With MACE-MPA-0 (machine-learned potential), we obtain for CdMgGe₂P₃As in No. 1 (remark: without LO-TO splitting) a maximum zone-center phonon frequency (no LO-TO splitting) of 341 cm⁻¹.
With PET-OMat-S (machine-learned potential), we obtain for RuTeSe in P2/m (remark: without LO-TO splitting) a maximum zone-center phonon frequency (no LO-TO splitting) of 251 cm⁻¹.
With SevenNet-l3i5 (machine-learned potential), we obtain for InCd₃ in No. 221 (+2.4% equibiaxial strain in (001), other strain components zero) (remark: without LO-TO splitting) a maximum zone-center phonon frequency (no LO-TO splitting) of 71 cm⁻¹.
Calculations on C₂₆H₁₈Se₂ in No. 2 with r2SCAN+D3(BJ) (remark: without LO-TO splitting) yield a maximum zone-center phonon frequency (no LO-TO splitting) of 3204 cm⁻¹.
Calculations on LaO₃ in No. 63 with MACE-MPA-0 (machine-learned potential) (remark: without LO-TO splitting) yield a maximum zone-center phonon frequency (no LO-TO splitting) of 1045 cm⁻¹.
Calculations on Ba2GeSe2S2 in P21/m with SevenNet-l3i5 (machine-learned potential) (remark: without LO-TO splitting) yield a maximum zone-center phonon frequency (no LO-TO splitting) of 350 cm⁻¹.
With HSE06, we obtain for Li4NiN2 in Immm (remark: not the ground state; without LO-TO splitting) a maximum zone-center phonon frequency (no LO-TO splitting) of 788 cm⁻¹.
Calculations on InPt₂Lu₂ in No. 127 with SevenNet-0 (machine-learned potential) (remark: without LO-TO splitting) yield a maximum zone-center phonon frequency (no LO-TO splitting) of 125 cm⁻¹.
With PBEsol, we obtain for GaRu₂U₂ in No. 127 (remark: without LO-TO splitting) a maximum zone-center phonon frequency (no LO-TO splitting) of 182 cm⁻¹.
Calculations on AuOsSc₂ in No. 123 with PBEsol (remark: without LO-TO splitting) yield a maximum zone-center phonon frequency (no LO-TO splitting) of 314 cm⁻¹.
Calculations on Cu₃MoTi₃ in No. 160 with SevenNet-0 (machine-learned potential) (remark: doubtful: it relaxed to a cell whose proportions differ from the given one's by over 8%; without LO-TO splitting) yield a maximum zone-center phonon frequency (no LO-TO splitting) of 237 cm⁻¹.
Calculations on Mg₂Cd₄SeTe₅ in No. 8 with PET-OMAD-S (machine-learned potential) (remark: without LO-TO splitting) yield a maximum zone-center phonon frequency (no LO-TO splitting) of 257 cm⁻¹.